Calculated properties

Within PBE, monoclinic WO3 in P21/c (+3% biaxial strain in the (001) plane) (remark: doubtful) is found to have an electron effective mass of 0.38 m_0. In experiments on unstrained WO3 (P21/c), the electron mass is 0.9 m_e (298 K, approximate value). Within r2SCAN, B5P3Sb2 in R3m is found to have an electron effective mass of 0.31 m_0. Within PBEsol, La2S2Te in I4/mmm is found to have an electron effective mass of 0.38 m_0. Within PBE, ScBiO3 in R3c ((0001) biaxial strain, ε∥ = -1.5%, ε⊥ = 0) is found to have an electron effective mass of 0.71 m_0.